Computed values

- tetragonal Sc₃RhGa₂ [P4/mmm], (110) slab, 7.0 Å film: DFT (PBEsol) density of states within about 0.2 eV of the Fermi energy 0.966 states/eV per atom
- monoclinic Sc₃Au₂Ga₄ [C2/m]: r²SCAN+SOC density of states within about 0.2 eV of the Fermi energy 0.459 states/eV per atom
- Mn3Rh2Pt [P-3m1], (10-10) surface, 3.7 Å film: vdW-DF2 density of states within about 0.2 eV of the Fermi energy 1.246 states/eV per atom, degree of spin polarisation around EF 26.50 %, largest atomic spin magnetic moment 4.281 μ_B
- orthorhombic TaPd₃ [Pmmn]: optB88-vdW density of states within about 0.2 eV of the Fermi energy 0.520 states/eV per atom
- rhombohedral Mg₄Au₂Sn [R3̄m], (101̄1) slab, 11.9 Å film: HSE06 hybrid DFT density of states within about 0.2 eV of the Fermi energy 0.296 states/eV per atom
- tetragonal YCo₂Ge₂ [P4/nmm], (100) slab, 6.0 Å film: DFT (PBEsol) density of states within about 0.2 eV of the Fermi energy 0.725 states/eV per atom
- tetragonal Sc₂PdSi₂ [P4/mbm], (100) slab, 6.3 Å film: DFT-LDA density of states within about 0.2 eV of the Fermi energy 0.795 states/eV per atom
- HfAuAg, film, in (110) orientation,, about 8 Å thick, with Cd for the outermost Ag: DFT (PBEsol) density of states within about 0.2 eV of the Fermi energy 0.669 states/eV per atom
- Mg₂AuAg, film, in (110) orientation,, about 9 Å thick, with Cd for the outermost Ag: PBEsol+SOC (remark: doubtful) density of states within about 0.2 eV of the Fermi energy 0.316 states/eV per atom
- tetragonal TiIr₂Ga [I4/mmm], (100) slab, 6.1 Å film: BLYP density of states within about 0.2 eV of the Fermi energy 0.916 states/eV per atom
- kullerudite (NiSe₂), (100) slab, 9.7 Å film: MS-PBEl density of states within about 0.2 eV of the Fermi energy 0.739 states/eV per atom
- tetragonal Ti₄MnRh₃ [P4/mmm], (110) slab, 8.4 Å film: r2SCAN meta-GGA density of states within about 0.2 eV of the Fermi energy 0.752 states/eV per atom
- monoclinic ordered Hf₀.₅Ti₀.₅Ni [P2₁/m], (100) slab, 9.5 Å film: r²SCAN+rVV10 density of states within about 0.2 eV of the Fermi energy 0.652 states/eV per atom
- V3N2 [R-3c], (0001) surface, 9.4 Å film: DFT (PBEsol) density of states within about 0.2 eV of the Fermi energy 0.823 states/eV per atom
- SrCaAu2Ga2 [P-3m1], (11-20) surface, 9.1 Å film: DFT (PBEsol) density of states within about 0.2 eV of the Fermi energy 0.556 states/eV per atom
- tetragonal Ti₄Ag₃ [I4/mmm], (110) slab, 4.1 Å film: r2SCAN meta-GGA density of states within about 0.2 eV of the Fermi energy 1.301 states/eV per atom